First-principles data

Crystal	Symmetry	System	Functional	Remark	Static εr
Li2Nb2Se3S	#156	-	DFT-PBEsol	doubtful	16
LuBiO4	C2/c	-	DFT-PBEsol	doubtful	24
KNa2SbS2Se2	#42	-	r²SCAN+D3(BJ)-ATM	-	9
InAl2N3	P3m1	-	DFT-r2SCAN	-	10
KAgAlGaS4	I-4	-	DFT-r2SCAN	-	8
SrMgO2	#129	-	DFT-PBEsol	-	23
Zn2CdS2Se	Cmc21	-	DFT-r2SCAN	-	9
AlGa3TiO8	Cm	at 15 GPa	DFT-r2SCAN	-	26